First-principles data

Within r2SCAN, Mn_i diffusion in HfC (hafnium(IV) carbide) (Fm-3m) (remark: not checked against measurements) is found to have a migration barrier in all three dimensions of 1.45 eV and a formation energy of the highest transition state for Mn migration, referenced to bulk Mn of 7.92 eV. Within HSE06 on r2SCAN geometries, Ni migration by the interstitial mechanism in Ta5N6 (P63/mcm) (remark: not checked against measurements; may be a little too low, as the path may rely on the cell's periodic images; a hybrid on so coarse a k-mesh is unreliable in a metal) is found to have an E_m in the (001) plane of 2.94 eV. Vacancy-mediated migration of osmium in W (wolfram) (Im-3m) (substituting for W, as a complex with a vacant W site) was studied in PBEsol on r2SCAN geometries (remark: not checked against measurements), where its migration barrier in all three dimensions equals 1.63 eV, its highest saddle-point energy for solute jumps, relative to the most stable solute–vacancy pair equals 1.46 eV and its solute–vacancy binding energy (positive = attractive) equals 0.50 eV. Within RPBE, diffusion of the pair of substitutional C and a vacancy on N sites along the (11-21) twin boundary in WC-type TaN (remark: not checked against measurements) is found to have a [1-100] migration barrier of 3.28 eV, a [11-2-6] migration barrier of 4.06 eV, a lowest activation energy for migration along the boundary minus that in the bulk of -0.70 eV and a migration barrier in the easiest direction minus the bulk's, plus the segregation energy of -2.01 eV. Within PBEsol on r2SCAN geometries, vacancy-mediated migration of iron in Ni3Si (trinickel silicide) (Pm-3m) (substituting for Ni, as a complex with a vacant Ni site) (remark: not checked against measurements; an upper bound; activation energies built on it missed their lab check) is found to have a migration barrier in all three dimensions of 1.11 eV and a highest saddle-point energy for solute jumps, relative to the most stable solute–vacancy pair of 0.85 eV. Within RPBE on r2SCAN geometries, vacancy-mediated migration of palladium in Mo3Si (trimolybdenum silicide) (Pm-3n) (substituting for Mo, as a complex with a vacant Mo site) (remark: not checked against measurements; an upper bound; activation energies built on it missed their lab check) is found to have a migration barrier E_m (∥ [010]) of 2.87 eV, an upper-bound activation energy for migration in three dimensions of 3.09 eV and a highest saddle-point energy for solute jumps, relative to the most stable solute–vacancy pair of 1.66 eV. Sb_i diffusion in cassiterite (tin(IV) oxide) (path: the lowest for long-range travel along one line, charge +3) was studied in r2SCAN (remark: not checked against measurements), where its migration energy barrier equals 1.49 eV, its migration volume (positive if pressure raises the barrier) equals -2.3 Å3, its dE_m/dε for in-plane biaxial strain, (001) plane (ε > 0 in tension) equals 166 meV/% and its strain derivative of the migration barrier for uniaxial stress along [100] (tensile strain positive) equals 33 meV/%. diffusion of the pair of substitutional Nb and a vacancy on Al sites along the Σ5 (310)[001] symmetric tilt grain boundary in L12 Al3Sc was studied in PBEsol (remark: not checked against measurements), where its [001] migration barrier equals 1.94 eV, its [1-30] migration barrier equals 3.60 eV, its lowest activation energy for migration along the boundary minus that in the bulk equals 0.63 eV and its migration barrier in the easiest direction minus the bulk's, plus the segregation energy equals -1.84 eV. Within r2SCAN, diffusion of the pair of substitutional Co and a vacancy on Ni sites in bulk CsCl-type NiAl (remark: not checked against measurements) is found to have an activation energy for migration of 3.19 eV. Vacancy-mediated migration of iron in ZrB2 (zirconium boride) (P6/mmm) (substituting for Zr, as a complex with a vacant Zr site) was studied in RPBE on r2SCAN geometries (remark: not checked against measurements; activation energies built on it missed their lab check), where its E_m in the (001) plane equals 4.54 eV, its upper-bound activation energy for migration in three dimensions equals 6.62 eV and its highest saddle-point energy for solute jumps, relative to the most stable solute–vacancy pair equals 1.98 eV. Ni migration by the vacancy mechanism in Ag (Fm-3m) (on Ag's site, paired with a vacancy of Ag) was studied in optB86b-vdW on r2SCAN geometries (remark: not checked against measurements), where its migration barrier in all three dimensions equals 0.98 eV, its highest saddle-point energy for solute jumps, relative to the most stable solute–vacancy pair equals 0.98 eV and its solute–vacancy binding energy (positive = attractive) equals 0.02 eV. Within rev-vdW-DF2, diffusion of the interstitial N along the coincidence interface of C54 TiSi2(001) with two sheets of graphene (matched at 1:4 surface cells, rotated by 0.1°, graphene strained by -2.8% and -3.4%, with a the shortest axis and c the longest) (remark: the same calculation in r2SCAN missed its lab check; an idealized interface) is found to have a [110] migration barrier of 1.68 eV, an E_a for in-plane migration perpendicular to [110] of 1.68 eV, a lowest activation energy for migration along the boundary minus that in the bulk of 0.81 eV and a migration barrier in the easiest direction minus the bulk's, plus the segregation energy of -0.89 eV. Within rev-vdW-DF2, diffusion of the interstitial H in bulk Pnma NiSi (remark: the same calculation in r2SCAN missed its lab check) is found to have an activation energy for migration of 0.25 eV. Within RPBE, diffusion of the pair of substitutional Si and a vacancy on Al sites along the (211) twin boundary in θ-CuAl2 (remark: not checked against measurements; a lower path may exist) is found to have a [01-1] migration barrier of 0.75 eV, an E_a for in-plane migration perpendicular to [01-1] of 0.75 eV, a lowest activation energy for migration along the boundary minus that in the bulk of 0.05 eV and a migration barrier in the easiest direction minus the bulk's, plus the segregation energy of -0.53 eV. Vacancy-mediated migration of ruthenium in RhAl (rhodium aluminide) (Pm-3m) (substituting for Rh, as a complex with a vacant Rh site) was studied in optB86b-vdW on r2SCAN geometries (remark: not checked against measurements; activation energies built on it missed their lab check), where its migration barrier in all three dimensions equals 3.86 eV and its highest saddle-point energy for solute jumps, relative to the most stable solute–vacancy pair equals 3.86 eV. Within HSE06, Br_i diffusion in zinc-blende boron monoarsenide (path: the lowest for long-range travel, charge -1) (remark: not checked against measurements) is found to have a migration energy barrier of 1.09 eV.